DFT results

rhombohedral SrNi2TeO6 (R3)
functional: r2SCAN+U
valence-band effective DOS at 300 K: 1.1e+21 per cm³
VB1–VB2 splitting in the spin channel of the VBM: 0.00 eV
energy spacing ΔE between the α- and β-spin valence-band tops: 0.11 eV

CaLaAg4 (F-43m)
functional: DFT-r2SCAN
average QTAIM atomic volume of Ca: 15.0 Å3
average QTAIM atomic volume of La: 25.1 Å3
average QTAIM atomic volume of Ag: 24.1 Å3

tetragonal LiCuIn2Se4 (I-4)
functional: r2SCAN+rVV10
effective mass of electrons in the (001) plane: 0.13 m_0
c-axis electron effective mass: 0.15 m_0

TiSn4O10 (P-1)
functional: DFT-r2SCAN
avg. Bader charge (Ti): 2.41 e
avg. Bader charge (Sn): 2.62 e
avg. Bader charge (O): -1.29 e